Relaxed structures from a DFT study of interstitial H near the interface of SiO2 on Si0.5Ge0.5(001) strained to Si

They can include metastable forms and reference structures, such as a clean host or a free molecule. Learned potentials proposed many of the starting structures, and made any amorphous part.

A periodic cell (Ge44H7O69Si89, net moment 1 μB), relaxed in HSE06:
209
Lattice="10.8886 0 0 0 10.8886 0 0.5626 0.159 30.5215" pbc="T T T"
O 2.836 8.189 0.12
O 8.36 2.687 0.249
Si 4.392 4.167 0.623
Si 1.68 7.104 0.572
Si 3.916 9.335 0.615
Si 1.311 1.237 0.702
Si 9.131 9.118 0.744
Si 7.271 1.558 0.753
Si 9.429 3.796 0.838
Si 7.496 7.358 0.766
Si 2.795 5.427 1.847
Ge 5.597 8.236 1.918
Ge 5.708 2.811 2.042
Si 8.298 5.503 2.002
Ge 0.125 8.239 1.959
Si 2.795 10.88 2.005
Si 8.263 10.835 2.104
Ge 0.097 2.643 2.16
Ge 4.2 1.406 3.349
Ge 4.196 6.777 3.301
Si 1.521 4.121 3.355
Ge 9.695 6.806 3.425
Si 1.476 9.559 3.428
Si 6.842 9.57 3.448
Ge 9.608 1.278 3.546
Si 7.007 4.169 3.474
Si 2.878 2.823 4.741
Si 2.865 8.186 4.734
Si 8.255 8.209 4.748
Ge 0.164 5.408 4.839
Ge 5.544 5.447 4.833
Si 8.312 2.775 4.85
Ge 0.131 10.821 4.92
Ge 5.515 10.911 4.858
Ge 6.95 1.401 6.24
Ge 1.537 1.451 6.157
Si 4.178 4.099 6.235
Si 9.655 4.082 6.25
Ge 1.569 6.821 6.207
Ge 6.96 6.843 6.221
Si 4.139 9.519 6.207
Si 9.549 9.496 6.215
Si 2.832 0.05 7.538
Si 8.295 5.419 7.614
Ge 5.558 8.229 7.64
Ge 10.951 8.159 7.551
Si 8.278 10.87 7.635
Ge 0.15 2.753 7.655
Ge 5.573 2.779 7.652
Si 2.858 5.43 7.653
Si 1.245 9.789 8.742
Ge 4.174 1.353 9.013
Ge 9.651 6.768 9.033
Ge 9.612 1.369 9.055
Si 1.547 4.074 9.055
Si 6.997 4.084 9.053
Ge 4.249 6.763 9.072
Si 6.951 9.548 9.051
H 2.177 8.844 9.721
Si 2.894 2.742 10.446
Si 8.299 8.164 10.391
Ge 5.551 10.879 10.445
Si 8.298 2.759 10.471
Ge 5.637 5.385 10.482
Ge 11.04 5.377 10.453
Ge 10.988 10.88 10.474
Si 3.081 7.971 10.73
Ge 1.589 1.334 11.85
Si 9.612 9.458 11.808
Ge 6.925 1.384 11.877
Si 4.237 4.049 11.874
Si 9.676 4.053 11.883
Ge 1.539 6.679 11.942
Ge 7.029 6.798 11.876
Si 4.25 9.565 11.936
Ge 10.973 8.108 13.223
Si 8.24 10.778 13.171
Ge 11.091 2.707 13.257
Si 2.934 5.339 13.312
Si 8.364 5.399 13.292
Ge 5.649 8.226 13.253
Si 2.882 10.871 13.34
Ge 5.579 2.773 13.381
Ge 9.623 1.23 14.493
Ge 4.286 6.827 14.636
Si 1.477 9.429 14.571
Si 1.611 4.012 14.693
Si 7.039 4.133 14.745
Si 6.971 9.522 14.709
Ge 4.192 1.377 14.839
Ge 9.659 6.762 14.772
Si 10.946 10.709 15.864
Si 8.398 2.64 15.956
Si 2.822 8.147 15.977
Ge 11.153 5.364 16.089
Ge 5.834 5.69 16.131
Si 8.296 8.209 16.114
Ge 5.646 10.867 16.185
Si 3.032 2.951 16.256
O 1.085 0.868 16.589
Si 10.098 3.592 17.24
Si 7.343 1.154 17.42
Si 4.246 4.575 17.367
Si 1.848 6.557 17.401
Si 4 9.585 17.36
Si 9.461 9.736 17.379
Si 0.815 1.982 17.732
O 2.317 2.607 17.745
Ge 6.954 7.162 17.793
O 3.085 5.612 17.912
O 8.434 10.914 17.911
H 3.085 10.543 18.039
O 5.044 3.96 18.644
H 9.647 3.993 18.583
O 6.843 2.008 18.715
O 1.124 7.182 18.716
O 10.034 8.952 18.701
Si 5.348 8.544 18.903
O 11.213 1.197 19.055
Si 6.351 3.391 19.391
O 7.571 4.465 19.439
O 9.614 6.412 19.484
Si 10.663 7.658 19.453
Si 8.036 6.016 19.669
O 5.942 9.838 19.74
O 4.761 7.525 20.052
Si 10.942 1.234 20.641
O 5.876 3.083 20.887
O 11.076 8.136 20.939
O 9.356 1.18 21.012
O 0.696 2.603 21.171
Si 5.656 10.399 21.237
O 4.665 0.78 21.302
O 7.766 6.32 21.253
O 0.724 10.777 21.258
O 3.282 2.97 21.511
Si 4.735 2.335 21.742
Si 4.578 7.668 21.658
O 7.061 10.88 21.842
O 1.612 4.963 21.913
Si 10.956 9.438 21.889
O 3.056 7.268 22.014
Si 8.613 0.245 22.119
Si 1.808 3.344 22.066
O 4.949 9.195 22.066
O 9.375 9.709 22.132
O 5.543 6.676 22.477
Si 7.036 6.112 22.688
Si 2.341 6.074 22.834
O 6.998 4.557 23.151
O 5.225 2.527 23.273
O 0.797 9.163 23.292
O 8.749 0.95 23.556
O 1.552 2.813 23.565
O 3.483 5.254 23.63
O 1.342 6.692 23.934
O 7.729 6.968 23.875
Si 6.215 3.501 24.106
H 1.986 3.232 24.313
Si 0.675 8.062 24.462
O 10.032 7.752 24.776
O 7.222 2.563 24.946
Si 8.105 1.211 25.003
O 5.343 4.352 25.17
Si 3.931 5.12 25.162
Si 8.594 7.227 25.215
O 7.201 10.813 25.433
O 2.752 4.218 25.82
O 4.064 6.573 25.837
O 1.377 8.614 25.787
O 9.336 1.45 26.018
O 8.731 5.824 26.025
O 7.961 8.376 26.173
O 5.447 8.837 26.204
Si 6.887 9.564 26.423
H 2.821 10.613 26.357
O 0.778 2.687 26.666
Si 4.558 7.673 26.915
Si 2.151 9.443 26.934
Si 10.173 2.24 27.141
Si 2.048 3.571 27.12
O 9.381 3.62 27.484
Si 8.988 5.196 27.493
O 3.266 8.415 27.548
O 3.144 2.638 27.843
O 5.311 4.18 27.922
O 6.907 10.185 27.925
O 5.43 6.857 28.019
O 1.631 4.775 28.099
O 1.095 9.952 28.053
O 10.203 6.043 28.18
O 5.402 1.484 28.254
O 7.624 5.368 28.335
O 10.362 1.186 28.363
Si 4.591 2.852 28.522
Si 6.041 5.472 28.596
Si 6.163 0.255 28.995
Si 0.589 5.547 29.054
Si 11.026 10.767 29.067
O 9.916 9.756 29.688
O 1.41 6.739 29.771
O 5.093 10.251 29.821
H 7.775 7.272 29.857
O 7.25 0.931 29.97
O 4.431 3.164 30.103
O 10.9 4.505 30.129
H 2.477 2.282 30.233
O 5.768 5.406 30.198
O 0.958 0.339 30.374

A periodic cell (Ge44H7O69Si89, charge -1), relaxed in HSE06:
209
Lattice="10.8886 0 0 0 10.8886 0 0.5626 0.159 30.5215" pbc="T T T"
O 2.87 8.138 0.134
O 8.372 2.655 0.263
Si 4.403 4.142 0.643
Si 1.702 7.068 0.6
Si 3.935 9.297 0.639
Si 1.323 1.211 0.721
Si 7.282 1.528 0.777
Si 7.511 7.334 0.784
Si 9.146 9.093 0.763
Si 9.441 3.764 0.855
Si 2.811 5.391 1.882
Si 8.314 5.476 2.015
Ge 0.147 8.214 1.973
Ge 5.622 8.212 1.953
Si 2.803 10.841 2.017
Ge 5.715 2.778 2.059
Si 8.278 10.808 2.129
Ge 0.108 2.614 2.181
Ge 4.21 6.753 3.327
Ge 4.211 1.359 3.363
Si 1.538 4.073 3.394
Ge 9.721 6.774 3.434
Si 7.017 4.141 3.485
Si 1.488 9.53 3.453
Si 6.874 9.54 3.49
Ge 9.621 1.25 3.574
Si 2.887 2.75 4.776
Ge 5.566 5.423 4.848
Si 2.879 8.162 4.761
Si 8.309 8.179 4.78
Si 8.318 2.749 4.868
Ge 0.178 5.38 4.862
Ge 0.153 10.803 4.949
Ge 5.521 10.873 4.885
Ge 1.575 1.378 6.234
Si 4.193 4.055 6.223
Ge 1.571 6.801 6.232
Ge 6.997 6.819 6.225
Si 4.151 9.485 6.247
Ge 6.956 1.375 6.258
Si 9.666 4.048 6.267
Si 9.595 9.473 6.264
Si 2.863 5.367 7.63
Si 8.31 5.395 7.624
Ge 5.581 8.177 7.646
Ge 11.002 8.151 7.633
Ge 0.163 2.725 7.671
Ge 5.576 2.759 7.665
Si 2.838 10.834 7.652
Si 8.28 10.844 7.654
Ge 4.177 1.349 9.036
Ge 4.225 6.711 9.026
Si 1.425 9.558 9.012
Ge 9.617 1.347 9.07
Si 1.531 4.075 9.069
Si 6.992 4.08 9.058
Ge 9.654 6.742 9.052
Si 6.935 9.537 9.067
H 4.021 9.355 9.189
Si 3.105 8.464 10.178
Si 2.883 2.746 10.448
Si 8.3 8.167 10.392
Si 8.332 2.783 10.474
Ge 0.215 5.443 10.492
Ge 5.606 5.375 10.48
Ge 10.983 10.838 10.488
Ge 5.579 10.92 10.479
Ge 1.707 6.935 11.729
Ge 1.557 1.347 11.848
Si 9.588 9.462 11.838
Ge 6.947 1.432 11.884
Si 4.207 4.062 11.885
Si 9.696 4.106 11.868
Ge 6.995 6.814 11.86
Si 4.19 9.627 11.903
Ge 11.073 2.738 13.249
Si 2.886 5.442 13.216
Ge 11.003 8.089 13.165
Ge 5.578 8.247 13.204
Si 8.225 10.804 13.18
Si 8.346 5.425 13.274
Si 2.854 10.899 13.349
Ge 5.562 2.795 13.379
Ge 9.619 1.252 14.496
Si 1.603 4.088 14.628
Ge 4.258 6.838 14.613
Si 1.444 9.442 14.553
Si 7.023 4.158 14.731
Ge 9.655 6.796 14.734
Si 6.912 9.54 14.669
Ge 4.168 1.405 14.834
Si 8.37 2.658 15.943
Si 10.934 10.721 15.862
Si 2.801 8.168 15.956
Ge 11.13 5.388 16.062
Ge 5.818 5.716 16.111
Si 8.266 8.235 16.067
Si 3.011 3.011 16.21
Ge 5.611 10.881 16.177
O 1.08 0.86 16.609
Si 10.076 3.613 17.212
Si 4.229 4.609 17.346
Si 7.316 1.168 17.403
Si 1.829 6.577 17.374
Si 3.976 9.59 17.36
Si 9.428 9.753 17.351
Si 0.798 2.013 17.706
O 2.285 2.667 17.699
Ge 6.947 7.184 17.767
O 3.07 5.643 17.904
O 8.41 10.932 17.903
H 3.069 10.536 18.066
O 5.014 3.975 18.629
H 9.645 4.012 18.564
O 6.813 2.018 18.707
O 1.104 7.201 18.695
O 9.99 8.955 18.676
Si 5.342 8.549 18.889
O 11.213 1.256 19.058
Si 6.324 3.407 19.368
O 7.547 4.479 19.423
Si 10.638 7.67 19.422
O 9.599 6.416 19.477
Si 8.016 6.03 19.646
O 5.934 9.845 19.735
O 4.778 7.529 20.058
Si 10.928 1.259 20.636
O 5.853 3.104 20.872
O 11.059 8.151 20.911
O 9.341 1.199 21.011
O 0.673 2.616 21.207
O 7.755 6.319 21.242
Si 5.645 10.412 21.223
O 0.704 10.792 21.241
O 4.652 0.791 21.288
O 3.267 2.975 21.519
Si 4.725 2.346 21.728
Si 4.589 7.679 21.658
O 7.045 10.903 21.837
O 1.608 4.974 21.927
Si 10.936 9.447 21.861
O 3.067 7.271 22.016
Si 8.6 0.255 22.108
Si 1.798 3.355 22.082
O 4.944 9.211 22.065
O 9.355 9.715 22.108
O 5.554 6.701 22.499
Si 7.044 6.116 22.683
Si 2.348 6.084 22.837
O 6.994 4.56 23.149
O 5.224 2.528 23.259
O 0.775 9.17 23.267
O 8.745 0.935 23.558
O 1.554 2.83 23.587
O 3.484 5.258 23.637
O 1.353 6.712 23.936
O 7.764 6.954 23.87
Si 6.214 3.497 24.098
H 1.991 3.253 24.329
Si 0.683 8.085 24.452
O 10.049 7.766 24.802
O 7.22 2.555 24.936
Si 8.102 1.203 25.003
O 5.342 4.339 25.17
Si 3.933 5.111 25.168
Si 8.61 7.223 25.219
O 7.198 10.807 25.444
O 2.753 4.207 25.826
O 4.069 6.56 25.847
O 1.409 8.661 25.753
O 9.336 1.448 26.015
O 8.755 5.823 26.034
O 7.959 8.367 26.17
O 5.447 8.825 26.224
Si 6.888 9.555 26.433
H 2.856 10.623 26.413
O 0.785 2.668 26.676
Si 4.559 7.656 26.931
Si 2.163 9.445 26.945
Si 10.175 2.226 27.147
Si 2.056 3.554 27.129
O 9.388 3.61 27.485
Si 9.001 5.189 27.504
O 3.259 8.393 27.554
O 3.159 2.621 27.842
O 5.329 4.156 27.929
O 6.917 10.171 27.934
O 5.429 6.835 28.032
O 1.085 9.932 28.049
O 1.639 4.756 28.107
O 10.217 6.026 28.199
O 5.406 1.458 28.275
O 7.631 5.361 28.334
O 10.356 1.163 28.36
Si 4.602 2.832 28.535
Si 6.049 5.451 28.611
Si 6.172 0.23 29.018
Si 0.601 5.52 29.076
Si 11.025 10.75 29.076
O 9.922 9.739 29.703
O 1.429 6.702 29.795
O 5.108 10.214 29.835
H 7.783 7.258 29.874
O 7.263 0.906 29.985
O 4.435 3.151 30.109
O 10.908 4.464 30.133
O 5.779 5.38 30.209
H 2.497 2.262 30.262
O 0.973 0.331 30.364

A periodic cell (Ge44H7O69Si89, net moment 1 μB), relaxed in HSE06:
209
Lattice="10.8886 0 0 0 10.8886 0 0.5626 0.159 30.5215" pbc="T T T"
O 2.873 8.138 0.143
O 8.374 2.658 0.265
Si 4.402 4.144 0.631
Si 1.702 7.067 0.592
Si 3.938 9.3 0.635
Si 1.322 1.209 0.711
Si 7.283 1.529 0.766
Si 9.445 3.768 0.848
Si 7.51 7.335 0.775
Si 9.145 9.094 0.751
Si 2.81 5.389 1.876
Ge 5.625 8.212 1.949
Ge 5.714 2.779 2.047
Si 8.312 5.478 2.006
Ge 0.144 8.215 1.963
Si 2.802 10.843 2.012
Si 8.277 10.808 2.119
Ge 0.112 2.615 2.173
Ge 4.209 6.753 3.316
Ge 4.213 1.362 3.356
Si 1.539 4.072 3.389
Ge 9.717 6.777 3.425
Si 1.486 9.529 3.443
Si 7.016 4.139 3.472
Si 6.877 9.541 3.485
Ge 9.621 1.251 3.56
Si 2.888 2.749 4.774
Ge 0.172 5.379 4.847
Ge 5.559 5.417 4.832
Si 2.879 8.16 4.75
Si 8.312 8.182 4.779
Si 8.318 2.749 4.854
Ge 0.143 10.796 4.934
Ge 5.523 10.877 4.877
Ge 1.559 1.372 6.217
Ge 6.958 1.378 6.248
Si 4.195 4.056 6.224
Ge 1.564 6.802 6.214
Ge 6.995 6.806 6.205
Si 4.152 9.485 6.235
Si 9.665 4.049 6.254
Si 9.597 9.475 6.269
Si 2.845 5.37 7.617
Si 8.307 5.393 7.612
Ge 5.589 8.17 7.624
Ge 11.021 8.156 7.63
Si 2.831 10.841 7.63
Si 8.274 10.847 7.649
Ge 0.156 2.72 7.657
Ge 5.579 2.755 7.659
Ge 4.176 1.341 9.024
Si 6.985 4.087 9.049
Ge 4.223 6.715 9.017
Ge 9.644 6.757 9.029
Si 1.457 9.551 9.026
Ge 9.615 1.348 9.063
Si 1.537 4.057 9.053
Si 6.93 9.531 9.061
H 4.043 9.064 9.411
Si 2.886 2.737 10.446
Ge 11.057 5.399 10.444
Si 8.299 8.167 10.389
Si 2.952 8.336 10.351
Si 8.315 2.774 10.468
Ge 5.615 5.391 10.488
Ge 5.557 10.899 10.474
Ge 10.999 10.851 10.478
Ge 1.597 6.803 11.812
Si 9.591 9.477 11.816
Ge 1.558 1.353 11.854
Ge 6.935 1.419 11.879
Si 4.222 4.054 11.872
Si 9.676 4.089 11.877
Ge 7.004 6.822 11.867
Si 4.17 9.622 11.922
Si 2.928 5.418 13.244
Ge 10.988 8.128 13.186
Ge 5.587 8.25 13.209
Si 8.228 10.805 13.174
Ge 11.071 2.737 13.254
Si 8.347 5.427 13.28
Ge 5.57 2.795 13.38
Si 2.855 10.917 13.364
Ge 9.613 1.255 14.498
Si 1.596 4.087 14.636
Ge 4.272 6.852 14.629
Si 1.457 9.454 14.567
Si 7.025 4.161 14.737
Ge 9.655 6.793 14.743
Si 6.917 9.548 14.672
Ge 4.175 1.415 14.845
Si 8.374 2.663 15.949
Si 10.933 10.73 15.867
Si 2.806 8.173 15.966
Ge 11.136 5.393 16.071
Ge 5.827 5.72 16.122
Si 8.269 8.243 16.071
Si 3.017 3.019 16.219
Ge 5.617 10.887 16.181
O 1.081 0.881 16.591
Si 10.079 3.617 17.218
Si 7.318 1.174 17.411
Si 4.234 4.615 17.357
Si 1.833 6.585 17.385
Si 3.983 9.598 17.365
Si 9.433 9.76 17.36
Si 0.8 2.015 17.712
O 2.287 2.674 17.699
Ge 6.957 7.189 17.776
O 3.074 5.651 17.905
O 8.412 10.938 17.901
H 3.067 10.548 18.052
O 5.022 3.982 18.631
H 9.645 4.026 18.565
O 6.815 2.026 18.707
O 1.107 7.213 18.697
O 9.993 8.957 18.676
Si 5.348 8.559 18.898
O 11.212 1.243 19.05
Si 6.33 3.413 19.379
O 7.553 4.484 19.418
Si 10.643 7.677 19.434
O 9.606 6.421 19.476
Si 8.027 6.03 19.658
O 5.938 9.858 19.731
O 4.786 7.533 20.055
Si 10.934 1.262 20.636
O 5.858 3.111 20.877
O 11.064 8.161 20.916
O 9.348 1.206 21.009
O 0.685 2.627 21.178
O 7.76 6.323 21.244
Si 5.651 10.421 21.226
O 0.713 10.799 21.242
O 4.658 0.799 21.288
O 3.272 2.983 21.517
Si 4.727 2.353 21.735
Si 4.593 7.683 21.66
O 7.054 10.909 21.832
O 1.612 4.984 21.914
Si 10.945 9.457 21.872
O 3.071 7.277 22.009
Si 8.607 0.265 22.111
Si 1.799 3.365 22.072
O 4.951 9.215 22.059
O 9.364 9.726 22.113
O 5.559 6.704 22.496
Si 7.048 6.119 22.689
Si 2.35 6.09 22.833
O 6.998 4.563 23.15
O 5.226 2.534 23.264
O 0.784 9.178 23.274
O 8.746 0.95 23.557
O 1.538 2.837 23.57
O 3.486 5.262 23.631
O 1.355 6.716 23.93
O 7.767 6.96 23.87
Si 6.217 3.503 24.103
H 1.981 3.247 24.317
Si 0.688 8.087 24.455
O 10.053 7.768 24.801
O 7.22 2.561 24.943
Si 8.101 1.208 25.005
O 5.345 4.351 25.17
Si 3.931 5.115 25.164
Si 8.615 7.227 25.22
O 7.198 10.809 25.438
O 2.754 4.205 25.818
O 4.06 6.564 25.847
O 1.412 8.657 25.76
O 9.333 1.446 26.021
O 8.756 5.826 26.035
O 7.963 8.371 26.171
O 5.449 8.824 26.215
Si 6.889 9.556 26.426
H 2.855 10.628 26.409
O 0.784 2.667 26.669
Si 4.559 7.66 26.926
Si 2.168 9.449 26.945
Si 10.176 2.229 27.145
Si 2.054 3.555 27.119
O 9.393 3.613 27.489
Si 9 5.19 27.502
O 3.267 8.402 27.558
O 3.154 2.623 27.841
O 5.325 4.157 27.928
O 6.913 10.171 27.929
O 5.429 6.838 28.027
O 1.636 4.758 28.097
O 1.093 9.937 28.055
O 10.212 6.029 28.206
O 5.402 1.459 28.276
O 7.63 5.359 28.335
O 10.361 1.171 28.364
Si 4.597 2.834 28.529
Si 6.047 5.454 28.603
Si 6.172 0.231 29.009
Si 0.602 5.521 29.067
Si 11.027 10.753 29.071
O 9.92 9.74 29.696
O 1.432 6.702 29.791
O 5.112 10.217 29.839
H 7.776 7.257 29.868
O 7.264 0.906 29.98
O 4.428 3.151 30.108
O 10.918 4.469 30.136
H 2.494 2.253 30.246
O 5.777 5.383 30.205
O 0.961 0.324 30.377

A periodic cell (Ge44H6O69Si89), relaxed in r2SCAN:
208
Lattice="10.8886 0 0 0 10.8886 0 0.5626 0.159 30.5215" pbc="T T T"
O 2.864 8.154 0.132
O 8.378 2.663 0.25
Si 4.398 4.143 0.629
Si 1.692 7.08 0.586
Si 3.935 9.315 0.622
Si 1.318 1.236 0.705
Si 9.139 9.1 0.744
Si 7.283 1.538 0.762
Si 9.447 3.778 0.837
Si 7.501 7.345 0.757
Si 2.801 5.391 1.867
Ge 5.62 8.225 1.939
Ge 5.72 2.795 2.047
Si 8.313 5.492 1.993
Ge 0.139 8.228 1.962
Si 2.811 10.872 2
Si 8.279 10.817 2.116
Ge 0.105 2.63 2.173
Ge 4.207 6.76 3.306
Ge 4.218 1.382 3.356
Si 1.533 4.079 3.393
Ge 9.713 6.787 3.426
Si 1.49 9.55 3.43
Si 7.022 4.156 3.471
Si 6.877 9.549 3.481
Ge 9.621 1.261 3.558
Si 2.877 8.171 4.741
Si 2.888 2.76 4.784
Ge 0.172 5.393 4.85
Ge 5.559 5.431 4.833
Si 8.304 8.188 4.789
Si 8.322 2.761 4.855
Ge 0.146 10.808 4.931
Ge 5.531 10.894 4.869
Ge 1.549 1.384 6.227
Ge 6.962 1.391 6.246
Si 4.195 4.076 6.232
Ge 1.569 6.814 6.214
Ge 6.979 6.822 6.225
Si 4.154 9.507 6.218
Si 9.665 4.065 6.258
Si 9.607 9.482 6.267
Si 2.87 5.413 7.636
Si 8.307 5.406 7.625
Ge 0.143 8.167 7.635
Ge 5.578 8.212 7.633
Si 2.839 10.852 7.627
Si 8.288 10.864 7.643
Ge 0.161 2.746 7.671
Ge 5.585 2.77 7.657
Ge 4.181 1.355 9.016
Ge 4.218 6.786 9.046
Ge 9.657 6.765 9.04
Si 1.491 9.538 9.034
Ge 9.631 1.35 9.065
Si 1.549 4.086 9.062
Si 6.989 4.09 9.06
Si 6.949 9.547 9.055
Si 2.889 2.743 10.446
Si 8.302 8.169 10.395
Ge 5.556 10.894 10.45
Si 8.31 2.756 10.474
Ge 5.611 5.412 10.472
Ge 11.054 5.4 10.476
Ge 2.832 8.187 10.479
Ge 11.02 10.848 10.476
Si 9.603 9.475 11.818
Ge 1.563 1.357 11.855
Ge 6.918 1.405 11.878
Si 4.217 4.077 11.867
Si 9.668 4.069 11.884
Si 1.516 6.758 11.872
Ge 7.009 6.816 11.87
Si 4.188 9.588 11.879
Si 2.892 5.426 13.241
Ge 10.974 8.097 13.197
Ge 5.596 8.248 13.209
Si 8.224 10.802 13.175
Ge 11.071 2.728 13.266
Si 8.344 5.416 13.288
Si 2.868 10.895 13.332
Ge 5.559 2.798 13.375
Ge 9.605 1.247 14.504
Ge 4.264 6.852 14.619
Si 1.46 9.437 14.551
Si 1.595 4.078 14.653
Si 7.021 4.149 14.743
Si 6.923 9.541 14.681
Ge 4.175 1.4 14.831
Ge 9.647 6.779 14.761
Si 10.936 10.717 15.858
Si 8.375 2.658 15.966
Si 2.805 8.169 15.968
Ge 11.131 5.384 16.096
Ge 5.815 5.712 16.117
Si 8.275 8.236 16.085
Si 3.027 2.999 16.221
Ge 5.619 10.887 16.183
O 1.089 0.882 16.563
Si 10.084 3.603 17.246
Si 7.32 1.165 17.424
Si 4.238 4.603 17.361
Si 1.835 6.58 17.396
Si 3.979 9.6 17.364
Si 9.447 9.752 17.375
Si 0.809 1.994 17.711
O 2.3 2.651 17.709
Ge 6.949 7.182 17.773
O 3.075 5.636 17.914
O 8.418 10.929 17.917
H 3.062 10.55 18.054
O 5.025 3.973 18.64
H 9.66 3.99 18.603
O 6.818 2.007 18.731
O 1.122 7.21 18.717
O 10.008 8.964 18.704
Si 5.346 8.554 18.892
O 11.228 1.19 19.036
Si 6.335 3.405 19.389
O 7.56 4.477 19.42
Si 10.65 7.669 19.449
O 9.608 6.414 19.467
Si 8.025 6.03 19.653
O 5.948 9.849 19.73
O 4.772 7.525 20.045
Si 10.944 1.231 20.623
O 5.87 3.113 20.893
O 11.06 8.132 20.944
O 9.354 1.177 20.989
O 0.694 2.605 21.154
O 7.758 6.333 21.241
Si 5.657 10.411 21.228
O 4.666 0.794 21.29
O 0.722 10.774 21.251
O 3.279 2.979 21.514
Si 4.734 2.349 21.744
Si 4.58 7.671 21.653
O 7.058 10.898 21.843
O 1.605 4.973 21.897
Si 10.952 9.437 21.893
O 3.054 7.275 22.007
Si 8.614 0.257 22.113
Si 1.798 3.352 22.057
O 4.952 9.202 22.057
O 9.371 9.715 22.143
O 5.537 6.675 22.482
Si 7.035 6.113 22.682
Si 2.343 6.074 22.825
O 7.012 4.553 23.14
O 5.227 2.53 23.279
O 0.803 9.161 23.294
O 8.756 0.974 23.547
O 1.529 2.828 23.559
O 3.487 5.243 23.615
O 1.351 6.686 23.937
O 7.729 6.966 23.872
Si 6.227 3.505 24.107
H 1.985 3.233 24.305
Si 0.682 8.057 24.464
O 10.037 7.745 24.775
Si 8.111 1.21 25.001
O 7.228 2.566 24.959
O 5.363 4.374 25.167
Si 3.937 5.12 25.152
Si 8.598 7.216 25.214
O 7.21 10.802 25.418
O 2.769 4.201 25.813
O 4.05 6.577 25.829
O 1.384 8.606 25.793
O 9.343 1.435 26.024
O 8.735 5.809 26.023
O 7.966 8.361 26.18
O 5.449 8.835 26.2
Si 6.895 9.556 26.417
H 2.832 10.604 26.364
O 0.785 2.678 26.662
Si 4.561 7.668 26.914
Si 2.16 9.436 26.943
Si 10.18 2.232 27.146
Si 2.06 3.56 27.116
O 9.386 3.609 27.492
Si 8.992 5.188 27.497
O 3.274 8.409 27.564
O 3.149 2.617 27.843
O 5.31 4.166 27.919
O 6.93 10.175 27.921
O 5.438 6.847 28.012
O 1.65 4.774 28.09
O 1.105 9.947 28.063
O 5.413 1.462 28.249
O 10.21 6.035 28.187
O 7.628 5.355 28.344
O 10.371 1.186 28.377
Si 4.599 2.83 28.521
Si 6.042 5.459 28.597
Si 6.177 0.235 28.995
Si 0.603 5.533 29.054
Si 11.032 10.761 29.078
O 9.917 9.746 29.687
O 1.419 6.727 29.779
H 7.763 7.276 29.848
O 5.107 10.219 29.814
O 7.263 0.912 29.975
O 4.449 3.131 30.108
O 10.923 4.47 30.119
H 2.449 2.293 30.224
O 5.762 5.394 30.201
O 0.962 0.324 30.392
